{"formula": "Si-I", "case": "carbon interstitial paired with substitutional aluminum (C_i–Al_Si), charge 0, spin 1/2, about C2v symmetry, nucleus: Si with 4 Si at 2.34 to 2.36 Å, 5.26 Å from the atom with the most spin, mean of 4 alike", "xc": "DD-PBE0 on HSE06 geometries", "remark": "the isotropic part lacks core polarization", "isotropic part of the ²⁹Si hyperfine tensor [MHz]": -12.2, "anisotropic part b of the silicon-29 hyperfine interaction (where A∥ = a + 2b) [MHz]": -1.46}